DFT results

[LAK on r2SCAN geometries] InGaZnO4 in the amorphous state, Ga atom (bonded to 4 O; 2.76 Å from the defect) at an O vacancy holding two H (charge 0; as two H on metals; the missing O was bonded to 3 In and 1 Zn; nearest metals Zn at 1.9 Å, In at 2.2 Å, In at 2.2 Å, In at 2.3 Å and Zn at 3.0 Å) (remark: such values missed their lab check; a learned potential made the glass): nuclear quadrupole coupling constant C_Q of ⁷¹Ga = -18.4 MHz